Computed values

We ran PBEsol on trigonal MoSi₂C₃ [P3m1, #156] and found that its density of states within about 0.4 eV of the Fermi level is 0.267 states/eV per atom.